Computed values

DFT-r2SCAN gives orthorhombic LiDyZrS4 (space group Imma, No. 74) a ΔHf of -1.99 eV/atom.
DFT-r2SCAN predicts that tetragonal YSbS (space group I4/mmm, No. 139) has a ΔHf of -1.59 eV/atom.
DFT-r2SCAN predicts that tetragonal SrNi4Zn8 (space group I4/mmm, No. 139) has a ΔHf of -0.22 eV/atom.
DFT-r2SCAN predicts that Ca2Mg5Si8O22(OH)2 (space group C2/m) has a ΔHf of -3.00 eV/atom. When it is measured, the formation enthalpy is -12303 kJ/mol (tremolite, 298.15 K).
DFT-r2SCAN gives rhombohedral YPd4Cu2Ga (space group R-3m, No. 166) a ΔHf of -0.53 eV/atom.
DFT-r2SCAN predicts that orthorhombic BaMgSn (space group Pnma, No. 62) has a ΔHf of -0.67 eV/atom.
DFT-r2SCAN predicts that orthorhombic SrLaPd10 (space group Pmmm, No. 47) has a ΔHf of -0.49 eV/atom.
DFT-r2SCAN predicts that orthorhombic LaMn2GeC (space group Cmcm, No. 63) has a ΔHf of -0.39 eV/atom.
DFT-r2SCAN predicts that rhombohedral Y3Co7Ni2 (space group R-3m, No. 166) has a ΔHf of -0.13 eV/atom.
r2SCAN+rVV10 gives rhombohedral USb (space group R-3m, No. 166) a ΔHf of -0.66 eV/atom. When USb (Fm-3m) is measured, the formation enthalpy is -138.5 kJ/mol (298.15 K, direct reaction calorimetry).
DFT-r2SCAN gives trigonal SrFeIO6 (space group P312, No. 149) a ΔHf of -1.48 eV/atom.
DFT-r2SCAN predicts that Mg2In (space group P-62m) has a ΔHf of -0.13 eV/atom.
DFT-r2SCAN gives tetragonal ZrV2Ga4 (space group I4/mmm, No. 139) a ΔHf of -0.50 eV/atom.
r2SCAN+U gives monoclinic BaAgFeF7 (space group Cc, No. 9) a ΔHf of -2.73 eV/atom.
DFT-r2SCAN predicts that orthorhombic Nb13Au3 (space group Amm2, No. 38) has a ΔHf of -0.07 eV/atom.
r2SCAN+rVV10 predicts that trigonal RbMgRhCl6 (space group P312, No. 149) has a ΔHf of -1.67 eV/atom.